| formula | symmetry | method | remark | result |
|---|---|---|---|---|
| BaNd2S4 | Pnma | HSE06 | 4f levels left out | calculated direct band gap 2.47 eV; calculated band gap including spin-orbit coupling 2.45 eV |
| In3SnO6 | R-3 | HSE06 | - | mass density 6.90 g/cm^3; energy relative to the most stable decomposition products 124 meV/atom |
| Ca2TiRuO6 | P21/c | r2SCAN | - | max. atomic moment 1.13 Bohr magnetons; net magnetization 0.21 T; abs(P(EF)) 100 %; FM stabilisation energy against the most favourable competing order 19 meV per magnetic atom |
| CaRhBi2 | P4/nmm | PBEsol | - | G-modulus 24 GPa; elastic modulus 63 GPa |